DFT results

| Formula | Symmetry | Case | Method | Density of states within about 0.4 eV of the Fermi level [states/eV per atom] |
|---|---|---|---|---|
| SnSi₇ | P3m1 | neutral vacancy on the Sn sublattice (V_{Sn}), periodic cell with 32 atoms | DFT (r2SCAN) | 0.209 |
| Al₄ThC₄ | I4/m | neutral Th on the Al site (Th_{Al}), periodic cell with 27 atoms | r²SCAN+SOC | 0.102 |